Computed values

compound; symmetry; theory; result
C4H4CdN6S4; C2/c, No. 15; r2SCAN+rVV10; "mean Bader charge (Cd) 1.09 e; mean Bader charge (C) 0.68 e; mean Bader charge (N) -0.97 e; mean Bader charge (H) 0.49 e; mean Bader charge (S) 0.02 e"
europium borohydride (Eu(BH4)2); Fdd2, No. 43; r2SCAN; "energy above hull 0.0 meV/atom; cohesive energy 3.43 eV/atom; density 2.62 g/cm³"
F9 K3 Na2 Ti1; P-3m1, No. 164; HSE06; calculated band gap 4.63 eV
BaAu2In2; I4/mmm; r2SCAN; "unscreened plasma energy of free electrons 5.31 eV; least unscreened plasma energy over polarisations 4.42 eV; lowest plasmon 9.96 eV; plasmonic quality −ε1/ε2 at 633 nm 0.63; sunlight absorbed by an opaque piece 36 %; daylight through a 10 nm film 34 %"
Cs6Cr2O7; P21/c; r2SCAN+U; "field gradient Vzz (Cr) -0.42 ×10²¹ V/m²; field gradient's asymmetry (Cr) 0.43; quadrupole coupling size (Cr) 1.54 MHz; highest NQR line (Cr) 0.791 MHz"
Br2 Cr4 O7 Si2; Pc, No. 7; r2SCAN+U; formation energy -2.18 eV/atom
Pd1 Sc2 Sn2; C2/m, No. 12; r2SCAN; "elastic constant (C11) 141 GPa; elastic constant (C12) 66.9 GPa; elastic constant (C13) 55.4 GPa; elastic constant (C22) 130 GPa; elastic constant (C23) 80.9 GPa; elastic constant (C33) 129 GPa"
La1 Mn4 S8; R-3m, No. 166; r2SCAN; "mean Bader basin volume (La) 22.8 Å³; mean Bader basin volume (Mn) 9.7 Å³; mean Bader basin volume (S) 28.1 Å³"
TaPd2Ag; P4/mmm; r2SCAN; "reflectance (450 nm) 45 %; reflectance (550 nm) 57 %; reflectance (633 nm) 60 %; reflectance (650 nm) 62 %"
Pd5Cu5B2; F-43m; r2SCAN; "permittivity at 633 nm (ε1) -8.3; permittivity at 633 nm (ε2) 21"
As3 Sc8 Se4; C2/m, No. 12; r2SCAN; "elastic constant (C44) 42.1 GPa; elastic constant (C55) 41.2 GPa; elastic constant (C66) 39.6 GPa; elastic constant (C15) 0.8 GPa; elastic constant (C25) 1.0 GPa; elastic constant (C35) 0.9 GPa"
Cu5 Ni5 Sr2; Pmmm, No. 47; r2SCAN; "mean Bader basin volume (Sr) 16.6 Å³; mean Bader basin volume (Ni) 14.8 Å³; mean Bader basin volume (Cu) 13.8 Å³"